Calculated properties

compound & symmetry & system & functional & remark & result \\
\hline
hexagonal ReB2 & P63/mmc & - & PBEsol & not checked against measurements & electron-phonon coupling constant λ 0.218; transport electron-phonon coupling constant λ_tr (along a) 0.266; transport electron-phonon coupling constant λ_tr (along c) 0.243; logarithmic average phonon energy ω_log 35.0 meV \\
amorphous SiO2 network averaging 1/6 OH group per Si atom (model stoichiometry Si36O75H6) & - & reaction Si-O + HCl → Si-Cl + H-O of one molecule with one Si-O bond, at one 1.6 Å bond picked as typical, with the attacked Si bonded to 4 O, and the leaving O to 2 Si at an angle of 150° to the bond, in the product & r2SCAN+rVV10 & the glass is a bond-switching model & distance from the attacked Si to the leaving O 2.91 Å; distance from the attacked Si to the molecule's Cl 2.03 Å; distance from the molecule's Cl to the transferred H 3.77 Å; distance from the leaving O to the transferred H 0.97 Å \\
HF* → F* + H* on F-precovered Mo(321) (10.8 F atoms/nm²) & - & 1.11 nm² cell & r2SCAN+rVV10//rev-vdW-DF2 & not checked against measurements & reaction energy (each species adsorbed separately) -0.90 eV \\
orthorhombic HfO2(100) on amorphous Al2O3 & - & mean line of the regular O atoms inside the amorphous Al2O3 in a stack & r2SCAN ΔSCF on HSE06 geometries & one small model of the interface; the band offset between the layers probably has the wrong sign & core-level O 1s binding-energy shift (relative to the mean line inside the orthorhombic HfO2) 0.80 eV \\
MgAl2 & #141 & r2SCAN structure & LAK + Boltzmann transport with a constant mean free path & the same calculation in r2SCAN missed its lab check & apparent carrier density from the size of the mean Hall coefficient at 295 K 47.8 ×10²² cm⁻³; Hall mobility at 295 K per nm of mean free path 0.168 cm²/(V s) \\
Al–Cl bond cleavage in Al(CH3CH(CH2)CH3)2Cl* to give Al(CH3CH(CH2)CH3)2* and Cl* on the Al-terminated (110) surface of Al3Ti & - & - & harmonic transition-state theory on optB88-vdW//rev-vdW-DF2 & the same calculation in rev-vdW-DF2 missed its lab check on barriers & log10 of the forward rate constant in s⁻¹ (200 °C) 8.8; log10 of the forward rate constant in s⁻¹ (300 °C) 9.5; log10 of the forward rate constant in s⁻¹ (400 °C) 9.9; log10 of the backward rate constant in s⁻¹ (300 °C, per site at unit coverages) 9.2; log10 of the reaction probability per collision from the gas (300 °C) 0.0 \\
transition state of the gas-phase abstraction Ru(EtCp)(dmpd) + CH3 → Ru(CH3C(CH2)CHC(CH2)CH2)(EtCp) + CH4 & - & doublet path; dmpd: 2,4-dimethylpentadienyl & ωB97X-D3(BJ) & - & C-H distance (breaking bond) 1.30 Å; C-H Mayer bond order (breaking bond) 0.56; C-H distance (forming bond) 1.41 Å; C-H Mayer bond order (forming bond) 0.49 \\
Si(100)-(2×1) with two H per dimer, one on each dimer atom & - & MoO2Br2 adsorbed, 1.18 nm² cell & HSE06-D3(BJ)//r2SCAN+rVV10 & not checked against measurements & molecular adsorption energy (negative if bound) -0.72 eV \\
SiH(NMe2)3 adsorbed on bare cubic TaN(100), distorted & - & coverage 0.65 per nm², intact & r2SCAN+rVV10 & the thin slab distorts; the surface is metastable, as it has a lower form & net Bader charge on the adsorbate 0.06 e; work function change on adsorption -0.63 eV \\
amorphous mixed oxide of indium, gallium and zinc in the atomic proportions 4:2:3 & - & Zn atom (bonded to 4 O; 2.73 Å from the defect) at an O vacancy holding two H (charge 0; as two H on metals; the missing O was bonded to 3 In; nearest metals In at 1.9 Å, In at 2.2 Å, In at 2.3 Å, Zn at 2.9 Å and Zn at 3.2 Å) & r2SCAN & not checked against measurements; a learned potential made the glass; with the core hole its sign may differ & initial-state Zn 1s binding-energy shift (relative to its element's mean in the defect-free film) -0.02 eV; initial-state Zn 1s binding-energy shift (relative to the same atom without the defect) 0.09 eV \\
amorphous Al2O3 with 7.2 OH per nm² & - & Mo(CO)6 adsorbed on a full inhibitor layer of trichloro(propyl)silane (bound by Si(nPr)Cl3 + H* → SiC3H7Cl2* + HCl; 2.7 per nm²), 1.11 nm² cell, gas at 10 Pa & transition-state theory on ωB97M-V//r2SCAN+rVV10 & not checked against measurements; one patch of a glass that a learned potential made; the slab has a lower form; with estimated vibrations & log10 of the equilibrium fractional coverage by the intact molecule, ignoring reactions (250 °C) -5.6 \\
amorphous mixed oxide of indium, gallium and zinc in the atomic proportions 2:3:1 & - & O atom (bonded to 3 In and 1 Zn; 2.51 Å from the defect) at an O vacancy holding two H (charge +2; as one H on metal and a hydroxyl; the missing O was bonded to 2 In, 1 Ga and 1 Zn; nearest metals Ga at 1.8 Å, In at 2.2 Å, Zn at 2.5 Å, In at 2.5 Å and In at 3.6 Å) & LAK on r2SCAN geometries & such values missed their lab check; a learned potential made the glass & quadrupole coupling C_Q of ¹⁷O 2.74 MHz \\
Rh(111) with a terrace Cl coverage of 6.0 nm⁻² & - & etch step *RhCl + *Cl → RhCl2(g) (the Rh is an adatom, and takes Cl from the terrace), 0.99 nm² cell & rev-vdW-DF2//r2SCAN+rVV10 & not checked against measurements; another form of the site takes a further ligand with no barrier; its electronic state is in doubt; r2SCAN+rVV10's magnetism here may be an artefact & reaction energy (to the adsorbed product in its lowest form found) -0.87 eV \\
a-Si:H with 10 at.% H (H12Si108 model) & - & reaction Si-Si + H2 → Si-H + H-Si of one molecule with one Si-Si bond, at the bond with the lowest transition state found & PBE0-D3(BJ) on r2SCAN+rVV10 geometries & barely checked against measurements; a learned potential made the glass; probably about 0.2 eV too low, to judge by coupled cluster on molecules & activation barrier (from the molecule's lowest state beside the bond) 0.79 eV \\
isolated system of one neutral zinc atom and one neutral technetium atom & - & lowest electronic state found, spin-unrestricted & scalar-relativistic r2SCAN & - & net number of unpaired spins (2.2 Å apart) 5; net number of unpaired spins (2.4 Å apart) 5 \\
clean Cu(111) & - & reaction HfCpCl3 → HfCl3* + C5H5* (HfCpCl3 = trichloro(cyclopentadienyl)hafnium) at a full inhibitor layer of butanethiol (bound by BuSH → C4H9S* + ½ H2; 6.1 per nm²), 1.48 nm² cell & r2SCAN+rVV10 & not checked against measurements; a surface atom is drawn up, over an unknown barrier; from a constrained structure, not a true saddle; its electronic state is in doubt & transition-state energy (relative to the separated reactants) 4.37 eV; activation barrier (from the adsorbed state) 4.73 eV; shift of the transition-state energy by the inhibitor (inhibited less uninhibited surface, each at its best site) 4.51 eV \\
Si–Ge bond cleavage in Si(SiH3)2(OH)-GeH3 (a cluster model of SiGe) by HF in aqueous solution & - & 3 further explicit waters, etchant at 1 mol/L, associative path & ωB97M-V/SMD//B3LYP-D4 & this method missed its lab check & electronic energy of the product complex relative to the separated reactants -114.0 kJ/mol \\
amorphous HfO2 with a surface OH density of 6.7 nm⁻² & - & surface O atom (bonded to H and Hf, and to Hf of the adsorbate; level with the adsorbate-free surface's top heavy atom; one of 2 alike) beside intact adsorbed HfI4, coverage 0.84 per nm² & r2SCAN+rVV10 & one small patch, and a learned potential made the glass & bond length O-H 0.97 Å; bond length O-Hf 2.18 Å; bond length O-Hf (to the adsorbate) 2.12 Å \\
interstitial oxygen at the commensurate Ru(0001)/Al3Sc(111) interface & - & one solute atom per 0.87 nm², matched at 3:13 surface cells, rotated by 16.1°, Ru strained by 2.7% and 2.7% & r2SCAN & not checked against measurements; an idealized interface, with no sites tried inside the Ru; the conductor would break within itself first & free-surface segregation energy from an interstitial site in bulk Al3Sc (negative if bound) (solute on the Ru fracture surface) -0.16 eV \\
OH-terminated amorphous SiO2 (4.1 OH nm⁻²) & - & reaction O-H* + MoO2Cl2 → O-MoO2Cl* + HCl at a full inhibitor layer of hexamethyldisilazane (bound by SiMe3(NHSiMe3) + H* → SiC3H9* + SiC3H11N; 2.8 per nm²), less one molecule per cell,, 1.45 nm² cell, gas at 10 Pa & transition-state theory on ωB97M-V//r2SCAN+rVV10 & not checked against measurements; one patch of a glass that a learned potential made; the slab has a lower form; with estimated vibrations & log10 of the net rate per site in s⁻¹, ignoring competing reactions (250 °C) -3.0; log10 of the net rate per site in s⁻¹, ignoring competing reactions (400 °C) -2.4; log10 of the net rate per site in s⁻¹, ignoring competing reactions (550 °C) -2.0 \\
gas-phase DEA pathway of InH(OH)2 with InH(OH)⁻ as the ionic fragment and OH as the neutral fragment & - & - & B2GP-PLYP-D3(BJ)//ωB97X-D3(BJ) & not checked against measurements & thermochemical threshold energy at 0 K 2.03 eV \\
ZrSi & Cmcm & interstitial C & LAK + defect scattering theory & not checked against measurements & residual resistivity in the dilute limit (averaged over directions) 48.1 μΩ cm per at.% \\
hydrogen interstitial (H_i) in a-In-Ga-Zn-O with In:Ga:Zn = 1:3:2 & - & 168-atom sample no. 6 & HSE06 & a learned potential made the glass; not checked against measurements; the RPA puts such levels lower in energy & transition level below conduction band (+1/-1, between each charge's most stable site, counting only the hydride at -1) -0.46 eV; transition level below conduction band (+1/-1, between each charge's most stable site) -0.31 eV \\
GaP (gallium phosphide) & #216 & CTB on (111), a rotation twin & r2SCAN & not checked against measurements & fault energy 21.1 mJ/m²; fault energy before relaxation 22.1 mJ/m² \\
Cl in place of one Ni atom 4.4 Å below the Ni-terminated δ-Ni2Si(100) surface & - & axes b < a < c & rev-vdW-DF2 & metastable, as a structure with a displaced host atom lies lower & height of Cl above the clean surface's top atoms -3.84 Å; displacement of Cl from the lattice site 0.58 Å; distance from Cl to the nearest Ni 2.34 Å; distance from Cl to the nearest Si 2.61 Å; Bader charge of Cl -0.58 e; largest displacement of a host atom 0.56 Å \\
gaseous TaCl5(CO) & - & name: carbonylpentachlorotantalum & ωB97M-V//ωB97X-D3(BJ) & - & change in the cation's energy on relaxing from the neutral's geometry -0.89 eV; change in the anion's energy on relaxing from the neutral's geometry -0.57 eV \\
Ru(0001) with a terrace F coverage of 1.0 nm⁻² & - & etch step *RuF + *F → RuF2(g) (the Ru is an adatom, and takes F from the terrace), 1.01 nm² cell & rev-vdW-DF2//r2SCAN+rVV10 & not checked against measurements & reaction energy (to the adsorbed products, before desorption) 0.37 eV \\
amorphous indium-gallium oxide (1:2 In:Ga) & - & O atom (bonded to 2 In and 1 Ga; 3.17 Å from the defect) at an O vacancy (charge 0; the missing O was bonded to 1 In and 2 Ga; nearest metals Ga at 1.4 Å, Ga at 2.0 Å, In at 2.1 Å, Ga at 3.4 Å and Ga at 3.4 Å) & LAK on r2SCAN geometries & such values missed their lab check; a learned potential made the glass & quadrupole coupling C_Q of ¹⁷O 4.86 MHz \\
gas-phase reaction Al(N(CH3)2)2(EtCp) → AlH(N(CH3)2)(EtCp) + CH3NCH2 & - & - & RPBE//PBE0-D3(BJ) & the same calculation in ωB97M-V missed its lab check on main-group barriers & activation enthalpy at 298 K (one step) 139.8 kJ/mol \\
reactant complex of the gas-phase reaction Al(CH3CH(CH3)O)(CH3)2 + SiH3OH → Al(CH3CH(CH3)O)(OSiH3)(CH3) + CH4 & - & singlet; second reactant: a molecular model of a lone silanol, in its smallest model; surface modeled: silica & r2SCAN-D4//ωB97X-D3(BJ) & not checked against measurements & enthalpy at 298 K relative to the separated reactants -101.1 kJ/mol \\
wurtzite AlN doped with 2.08% B on the cation sites & - & stress-free, one quasi-random Al47BN48 cell, uniform polarization reversal through the layered hexagonal structure & HSE06 on r2SCAN+rVV10 geometries & not checked against measurements & switching barrier 237.2 meV per formula unit \\
bare (100) face of TiN & - & reaction BuSH → SBu* + H* (by S-H scission, on the surface's metal atoms; BuSH = butanethiol), 1.16 nm² cell & rev-vdW-DF2//r2SCAN+rVV10 & not checked against measurements & reaction energy (from the separated reactants to the adsorbed products) -1.02 eV \\